Computed values

With one-shot HSE06 on r2SCAN+rVV10 orbitals and geometries, we obtain for a freestanding (001) film of orthorhombic TiO2 (brookite, space group Pbca) with a thickness of 6 cation layers (indexed to lattice parameters 9.2, 5.4 and 5.1 Å, clean slab with relaxed in-plane lattice vectors, areas of the bulk-truncated slab) (remark: not checked against measurements) a surface energy (mean of both faces) of 0.9 J/m².
Calculations on the band of the twist of CH2 bonded to two C (one mode per cell) at the reacting site after the step O-H* + Si(nPr)(OMe)3 → O-Si(nPr)(OMe)2* + MeOH on amorphous SiO2 with 4.1 OH per nm² (1.5 nm² cell) with r2SCAN+rVV10 (remark: such values missed their lab check in r2SCAN+rVV10; one small patch, and a learned potential made the glass; the product may have lower forms) yield a harmonic normal-mode frequency of 1338 1/cm and a harmonic band position after H → D exchange of 980 1/cm.
Calculations on a vacancy on the N sublattice complexed with C at the Si position (V_N–C_Si) in beta-Si3N4 (charge -1, on the N site with 3 Si at 1.73 to 1.74 Å, atom: N with 1 C at 1.55 Å and 2 Si at 1.72 to 1.73 Å, 1.6 Å from the defect) with r2SCAN ΔSCF (remark: such values missed their lab check) yield a ΔE_B(N 1s) relative to the same site in the perfect lattice of -0.58 eV, a N 1s core-level shift with respect to the site-averaged pristine bulk value of -0.88 eV, a N 1s initial-state CLS vs. the equivalent site in defect-free bulk of -0.31 eV and a final-state contribution to the N 1s core-level shift relative to the same site in the perfect crystal of -0.27 eV.
Calculations on the K–Ni pair (neutral atoms, isolated) (lowest state identified, negative values mean the nickel end is negative) with scalar-relativistic r2SCAN yield a μ(R = 0.5 Å) of -3.63 D, a μ(R = 0.6 Å) of 3.32 D, a μ(R = 0.7 Å) of -0.15 D, a μ(R = 0.8 Å) of -0.97 D, a μ(R = 0.9 Å) of -1.32 D and a μ(R = 1 Å) of -1.87 D.